DFT results

crystal	case	theory	remark	log10 of the ratio of the uptake rate on Ru(0001) to that on Si3N4 at 150 °C	log10 of the ratio of the uptake rate on Ru(0001) to that on Si3N4 at 250 °C	log10 of the ratio of the uptake rate on Ru(0001) to that on Si3N4 at 350 °C
uncovered Ru(0001) vs. NH2/NH-terminated amorphous Si3N4 (4.3 and 4.3 per nm² respectively)	initial uptake of bis(ethylcyclopentadienyl)ruthenium after the inhibitor aniline (100 Pa; a layer with a one-molecule gap in each cell wherever it stays), p_precursor = 10 Pa	transition-state theory on optB88-vdW//r2SCAN+rVV10 (no better than guessing on published processes)	r2SCAN+rVV10 missed its lab check on sticking probabilities; first steps on ideal surfaces, not a film's selectivity; one patch of a glass that a learned potential made; the slab has a lower form; this approach missed its lab check on selectivity; uptake on Ru(0001) may be too high; uptake on Si3N4 is rough	20.4	17.5	15.5